amorphous In-Ga-Zn oxide (In:Ga:Zn = 1:1:4), O atom (bonded to 1 In and 3 Zn; 3.62 Å from the defect) at interstitial H (charge -1; as a hydroxyl; nearest metals Zn at 2.4 Å, Zn at 2.4 Å, Ga at 3.1 Å, In at 3.4 Å and Ga at 3.4 Å) by DFT (r2SCAN) (remark: not checked against measurements; a learned potential made the glass; metals trap two of the electrons, and in HSE06 such forms are almost never as stable as charge +1; without the cell's charged background, about 0.2 eV higher per unit of positive charge; with the core hole its sign may differ) => initial-state oxygen 1s core-electron binding energy minus its mean value in the film without defects -0.09 eV, ΔE_B(O 1s, initial state) with respect to the same site in the defect-free cell 0.21 eV
a-InGaO (In:Ga = 3:1), O atom (bonded to 2 In and 1 Ga; 2.70 Å from the defect) at an O vacancy (charge 0; the missing O was bonded to 2 In and 2 Ga; nearest metals Ga at 1.8 Å, In at 1.9 Å, Ga at 2.2 Å, In at 2.7 Å and Ga at 3.3 Å) by DFT (r2SCAN) (remark: not checked against measurements; a learned potential made the glass; it may ionize in a larger cell; with the core hole its sign may differ) => initial-state oxygen 1s core-electron binding energy minus its mean value in the film without defects -0.05 eV, ΔE_B(O 1s, initial state) with respect to the same site in the defect-free cell 0.12 eV
low-density amorphous InGaZnO₄ (5.53 g/cm³), O atom (bonded to 1 In and 2 Ga; 2.97 Å from the defect) at an O vacancy holding one H (charge +1; as H on metal; the missing O was bonded to 1 In and 2 Ga; nearest metals Ga at 1.7 Å, In at 2.2 Å, Ga at 2.5 Å, Zn at 3.0 Å and Ga at 3.5 Å) by DFT (r2SCAN) (remark: not checked against measurements; a learned potential made the glass; without the cell's charged background, about 0.2 eV higher per unit of positive charge; with the core hole its sign may differ) => initial-state oxygen 1s core-electron binding energy minus its mean value in the film without defects 0.10 eV, ΔE_B(O 1s, initial state) with respect to the same site in the defect-free cell 0.03 eV
a-GaZnO (Ga:Zn = 1:2), O atom (bonded to 2 Ga and 2 Zn; 3.37 Å from the defect) at interstitial H (charge -1; as a hydroxyl; nearest metals Ga at 2.4 Å, Zn at 2.5 Å, Zn at 2.5 Å, Zn at 2.6 Å and Zn at 3.0 Å) by DFT (r2SCAN) (remark: not checked against measurements; a learned potential made the glass; it may ionize in a larger cell; metals trap two of the electrons, and in HSE06 such forms are almost never as stable as charge +1; without the cell's charged background, about 0.2 eV higher per unit of positive charge; with the core hole its sign may differ) => initial-state oxygen 1s core-electron binding energy minus its mean value in the film without defects 0.18 eV, ΔE_B(O 1s, initial state) with respect to the same site in the defect-free cell 0.17 eV
amorphous mixed oxide of indium, gallium and zinc in the atomic proportions 1:2:1, O atom (bonded to 2 Ga and 1 Zn; to 3 Ga and 1 Zn without the defect; 2.66 Å from the defect) at an O vacancy holding two H (charge 0; as two H on metals; the missing O was bonded to 1 In, 2 Ga and 1 Zn; nearest metals Ga at 1.8 Å, Ga at 2.1 Å, In at 2.1 Å, Zn at 2.6 Å and Zn at 3.6 Å) by DFT (r2SCAN) (remark: not checked against measurements; a learned potential made the glass; with the core hole its sign may differ) => initial-state oxygen 1s core-electron binding energy minus its mean value in the film without defects -0.69 eV, ΔE_B(O 1s, initial state) with respect to the same site in the defect-free cell -0.47 eV
amorphous mixed oxide of indium, gallium and zinc in the atomic proportions 2:1:2, O atom (bonded to 1 In, 1 Ga and 2 Zn; 2.51 Å from the defect) at an O vacancy (charge 0; the missing O was bonded to 2 In and 2 Zn; nearest metals Zn at 1.6 Å, Zn at 1.7 Å, In at 1.9 Å, In at 2.6 Å and Ga at 3.4 Å) by DFT (r2SCAN) (remark: not checked against measurements; a learned potential made the glass; with the core hole its sign may differ) => initial-state oxygen 1s core-electron binding energy minus its mean value in the film without defects 0.45 eV, ΔE_B(O 1s, initial state) with respect to the same site in the defect-free cell 0.09 eV
amorphous mixed oxide of indium, gallium and zinc in the atomic proportions 3:1:2, O atom (bonded to 3 In and 1 Zn; 2.76 Å from the defect) at interstitial H (charge -1; as H on metal; nearest metals In at 1.7 Å, Ga at 1.9 Å, Zn at 2.9 Å, Ga at 3.0 Å and Ga at 3.2 Å) by DFT (r2SCAN) (remark: not checked against measurements; a learned potential made the glass; usually not the lowest form at this charge; without the cell's charged background, about 0.2 eV higher per unit of positive charge; with the core hole its sign may differ) => initial-state oxygen 1s core-electron binding energy minus its mean value in the film without defects -0.20 eV, ΔE_B(O 1s, initial state) with respect to the same site in the defect-free cell -0.30 eV
amorphous mixed oxide of indium, gallium and zinc in the atomic proportions 3:1:1, O atom (bonded to 2 In, 1 Ga and 1 Zn; 3.11 Å from the defect) at an O vacancy (charge 0; the missing O was bonded to 2 In and 2 Zn; nearest metals In at 1.7 Å, Zn at 2.1 Å, In at 2.2 Å, Zn at 2.6 Å and Ga at 3.2 Å) by DFT (r2SCAN) (remark: not checked against measurements; a learned potential made the glass; with the core hole its sign may differ) => initial-state oxygen 1s core-electron binding energy minus its mean value in the film without defects 0.26 eV, ΔE_B(O 1s, initial state) with respect to the same site in the defect-free cell 0.05 eV
amorphous mixed oxide of indium, gallium and zinc in the atomic proportions 10:1:1, O atom (bonded to 4 In; 3.28 Å from the defect) at an O vacancy (charge 0; the missing O was bonded to 3 In; nearest metals In at 1.5 Å, In at 1.9 Å, In at 2.6 Å, In at 3.0 Å and In at 3.5 Å) by DFT (r2SCAN) (remark: not checked against measurements; a learned potential made the glass; with the core hole its sign may differ) => initial-state oxygen 1s core-electron binding energy minus its mean value in the film without defects -0.10 eV, ΔE_B(O 1s, initial state) with respect to the same site in the defect-free cell -0.05 eV
amorphous In-Ga-Zn oxide (In:Ga:Zn = 3:2:1), O atom (bonded to 2 In, 1 Ga and 1 Zn; to 1 In, 1 Ga and 1 Zn without the defect; 2.70 Å from the defect) at interstitial H (charge -1; as H on metal; nearest metals In at 1.7 Å, In at 2.0 Å, Ga at 2.6 Å, Ga at 2.7 Å and Ga at 3.5 Å) by DFT (r2SCAN) (remark: not checked against measurements; a learned potential made the glass; usually not the lowest form at this charge; without the cell's charged background, about 0.2 eV higher per unit of positive charge; with the core hole its sign may differ) => initial-state oxygen 1s core-electron binding energy minus its mean value in the film without defects -0.05 eV, ΔE_B(O 1s, initial state) with respect to the same site in the defect-free cell 0.11 eV
a-InZnO (In:Zn = 1:3), O atom (bonded to 2 In and 2 Zn; 3.81 Å from the defect) at an O vacancy holding two H (charge +2; as one H on metal and a hydroxyl; the missing O was bonded to 2 In and 2 Zn; nearest metals Zn at 1.8 Å, Zn at 2.3 Å, In at 2.5 Å, In at 2.6 Å and Zn at 2.8 Å) by DFT (r2SCAN) (remark: not checked against measurements; a learned potential made the glass; without the cell's charged background, about 0.2 eV higher per unit of positive charge; with the core hole its sign may differ) => initial-state oxygen 1s core-electron binding energy minus its mean value in the film without defects -0.12 eV, ΔE_B(O 1s, initial state) with respect to the same site in the defect-free cell -0.03 eV
amorphous mixed oxide of indium, gallium and zinc in the atomic proportions 1:1:2, O atom (neighbours Zn at 1.96 Å (which has 3 O), Zn at 2.07 Å (5 O), In at 2.11 Å (5 O), Zn at 2.16 Å (5 O), In at 2.63 Å (6 O); 2.66 Å from the defect) at interstitial H (charge -1; as H on metal; nearest metals Zn at 1.7 Å, Zn at 1.7 Å, Zn at 2.7 Å, In at 2.9 Å and Zn at 3.0 Å) by DFT (r2SCAN) (remark: not checked against measurements; a learned potential made the glass; usually not the lowest form at this charge; without the cell's charged background, about 0.2 eV higher per unit of positive charge; with the core hole its sign may differ) => initial-state oxygen 1s core-electron binding energy minus its mean value in the film without defects -0.08 eV, ΔE_B(O 1s, initial state) with respect to the same site in the defect-free cell 0.24 eV